Formula & Space group & Functional & Remark & Result \\
\hline
CuAl$_3$As$_2$Se$_2$ & P$\bar{4}$m2 & Boltzmann equation in the hybrid HSE06 & - & wave-like tunneling fraction of κ$_L$ at 300 K from the Boltzmann transport equation with HSE06 0.86 %; κ$_{ph}$ anisotropy ratio (max/min, 300 K, HSE06-BTE) 2.21; lowest principal lattice thermal conductivity (LTC) at 300 K from an HSE06 phonon BTE calculation 5.21 W m-1 K-1; average phonon linewidth-to-frequency ratio at 300 K from the Boltzmann transport equation with HSE06 1.16 %; directionally averaged HSE06 κ$_L$ at 300 K 9.41 W m-1 K-1 \\
ordered Mg$_{0.5}$Hg$_{0.5}$Te & I$\bar{4}$2d & r2SCAN+rVV10 & - & Debye average elastic wave velocity (v$_m$) 1.66 km s⁻¹; highest acoustic velocity v$_{max}$ over all propagation directions 3.34 km s⁻¹; slowest speed of sound in any crystal direction 1.12 km s⁻¹; polycrystalline acoustic impedance 18.4 MRayl; minimum lattice thermal conductivity at 300 K (Cahill model) 0.32 W m-1 K-1 \\
Mg$_2$ZnAs$_2$ & P3m1 & r²SCAN & - & lattice thermal conductivity along the a axis at 300 K from the Boltzmann transport equation with r2SCAN 2.07 W m-1 K-1; κ$_L$ along b at 300 K (r2SCAN, phonon BTE) 2.07 W m-1 K-1; κ$_L$,c(300 K) from DFT (r2SCAN) + phonon BTE 1.20 W m-1 K-1; κ-weighted median phonon MFP (r2SCAN, BTE, 300 K) 8.8 nm; isotropic average of the lattice thermal conductivity tensor at 300 K without isotopic disorder (phonon Boltzmann equation, r2SCAN meta-GGA) 1.80 W m-1 K-1; four-phonon scattering fraction for heat-carrying modes at 300 K from the Boltzmann transport equation with r2SCAN 12.1 % \\
ThMg & P4/nmm & GGA-PBEsol & - & bulk modulus B 50 GPa \\
Sc$_3$Pt$_2$In$_3$ & P$\bar{6}$2m & r²SCAN & - & shear modulus 47 GPa; modulus of elasticity 122 GPa \\
Cs$_2$Mg$_3$Te$_4$ & Ibam & HSE & - & calculated smallest direct gap 3.46 eV \\
Dy$_5$AuTl$_4$ & P4/mmm & r²SCAN & 4f levels left out & calculated band gap 0.00 eV \\
ilmenite-type MgSnO3 & R-3 & r²SCAN & - & max. principal κ$_L$ (300 K, BTE, r2SCAN) 14.07 W m-1 K-1 \\
CdBe$_3$S$_4$ & R3m & Boltzmann equation in r2SCAN & - & off-diagonal share of the lattice thermal conductivity at 300 K from r2SCAN Boltzmann transport 1.00 %; max-to-min anisotropy ratio of the phonon thermal conductivity at 300 K from r²SCAN BTE calculations 2.38; lowest directional κ$_L$ at 300 K (r2SCAN, phonon BTE) 8.56 W m-1 K-1; average relative linewidth ⟨Γ/ω⟩ at 300 K from the r2SCAN phonon Boltzmann equation 1.00 %; average lattice thermal conductivity at 300 K (r2SCAN) 16.4 W m-1 K-1 \\
ordered MgTe$_{0.75}$Se$_{0.25}$ & P$\bar{4}$m2 & DD-RSH-CAM with spin-orbit coupling & - & calculated band gap 3.48 eV \\
ZrOTe & P4/nmm & AMSET without the carriers' screening of phonons (r2SCAN's bands fitted to HSE06's, with spin-orbit coupling) & - & AMSET hole drift mobility at T = 900 K 17 cm²/(V s); (S²σ)_max for hole doping (AMSET, T = 900 K) 32.7 μW/(cm K²); AMSET thermopower at 900 K for 10¹⁹ cm⁻³ hole doping 448 μV/K; p-type zT_max at 900 K for an assumed κ$_{lat}$ 1.05; AMSET hole mobility along the second-best axis at 900 K 22 cm²/(V s); Fröhlich scattering rate for holes in the pristine material at 900 K 166.6 per ps \\
SrGa$_2$N$_2$ & R$\bar{3}$m & r²SCAN & - & ρ$_{calc}$ 5.90 g cm⁻³; E$_{hull}$ (compound itself excluded from the hull) 130 meV/atom; atomization energy per atom 3.99 eV atom⁻¹ \\